Simulation summary

Compound  Symmetry  System  expt.  Functional  Remark  Result
monoclinic Ca5Fe4NO13  Pm  -  -  PBE+U  -  largest on-site spin moment 4.220 μ_B
Ba2CoZnS4  P4/mmm  -  -  optB86b-vdW  doubtful  largest on-site spin moment 1.256 μ_B
rhombohedral nickel oxide  R-3m  +2.4% uniaxial strain along [0001]  unstrained NiO (rhombohedral, R-3m): ordered moment = 2 μB (for Ni, neutron diffraction)  revPBE  -  largest on-site spin moment 1.341 μ_B
orthorhombic AgCuCrO3  Pnna  -  -  PBE+U  -  largest on-site spin moment 2.950 μ_B
rhombohedral Ca3RuFeO6  R-3c  -  -  DFT (r2SCAN)  -  largest on-site spin moment 3.810 μ_B
rhombohedral TiFeO3  R3c  -  TiFeO3 (R-3): ordered moment = 4 μB (for Fe, approximate, neutron diffraction)  DFT (PBEsol)  -  largest on-site spin moment 3.387 μ_B; relative energy vs. the R-3 polymorph 34.37 meV/atom
orthorhombic Li2NiCl4  Cmmm  -  -  DFT (PBE)  -  largest on-site spin moment 1.476 μ_B
triclinic Rb2KFe3O6  P-1  -  -  DFT (r2SCAN)  -  largest on-site spin moment 3.990 μ_B
vanadium(III) oxychloride  -  2D slab  -  hybrid DFT (HSE06)  -  largest on-site spin moment 1.514 μ_B
trigonal lanthanum titanium trioxide  P-3m1  -  LaTiO3 (Pnma): ordered moment = 0.45 μB (for Ti, 10 K, G-type antiferromagnet, powder neutron diffraction)  DFT (LDA)  -  largest on-site spin moment 0.000 μ_B
cubic CuNi2O4  Fd-3m  +1.6% biaxial strain in the (001) plane, other dimensions held  -  DFT (PBEsol)  -  largest on-site spin moment 0.192 μ_B; E_strained − E_unstrained 5.410 meV/atom
orthorhombic NaAgCrO3  Fddd  -  -  DFT (r2SCAN)  -  largest on-site spin moment 2.830 μ_B
V2GeO4F2  Pnma  +2% biaxial strain in the (100) plane, other dimensions held  -  hybrid DFT (HSE06)  -  largest on-site spin moment 1.526 μ_B
orthorhombic lithium nickel vanadate  Cmcm  -  -  AM05  -  largest on-site spin moment 1.510 μ_B
tetragonal barium iron niobate  P4/mmm  -  -  hybrid DFT (HSE06)  not the ground state  largest on-site spin moment 4.231 μ_B
Cs2NiF5  C2/m  -  -  DFT (r2SCAN)  -  largest on-site spin moment 2.160 μ_B